First-principles data

HfNb2CN2 [I4mm], P at the C position (P_{C}), 1/5 substitution / HISS / N(E) within ~0.4 eV of E_F: 0.176 states/eV per atom
NiSnSb (0001) [R-3m], slab thickness = 21.1 Å / GGA-PBEsol / work function Φ: 4.56 eV